Calculated properties

crystal & space group & system & functional & remark & WF [eV] & experiment \\
\hline
Ag2Sn & I4/mmm, no. 139 & (100) surface plane, 9.1 Å thick film & HSE06 & - & 4.10 & - \\
Al2Cu & P21/m, no. 11 & (010) surface plane, 5.6 Å thick film & r²SCAN+D4 & - & 4.32 & - \\
ZrReS4 & - & Ta substitutional on Re (TaRe) in a sheet, 1 out of 6 & HSE06 & - & 5.88 & - \\
Bi3S4 & R-3m & sheet, 2 layers & r²SCAN+D3(BJ) & doubtful & 4.81 & - \\
Nb3B4 & Immm & (100) surface, 4.7 Å film & r²SCAN+SOC & - & 4.25 & Nb3B4 (Immm): work function 3.88 eV (extrapolated to 0 K from linear high-temperature dependence) \\
FePt2 & P-62m, no. 189 & (10-10) surface plane, 6.4 Å thick film & HSE06 & - & 5.03 & - \\
Nb2PtAl3 & P63/mmc & (10-10) surface, 9.0 Å film & BEEF-vdW & - & 4.18 & - \\
LaPtPdIn & P63mc, no. 186 & (10-10) surface plane, 8.0 Å thick film & HSE06 & - & 3.44 & - \\
FeRh2Co & I-4m2, no. 119 & (100) surface plane, 7.3 Å thick film & HSE06 & doubtful & 4.35 & - \\
RuRh2 & P-3m1, no. 164 & (11-20) surface plane, 6.7 Å thick film & optB86b-vdW & - & 4.66 & - \\
NiCd3 & Pm-3m, no. 221 & (111) surface plane, 9.5 Å thick film & GGA-PBEsol & - & 4.40 & - \\
CaRuP & P4/nmm, no. 129 & (101) surface plane, 10.4 Å thick film & r²SCAN & doubtful: the cells may differ in a second way, such as a distortion that only some of them made, so their differences needn't come from the stated change & 3.33 & - \\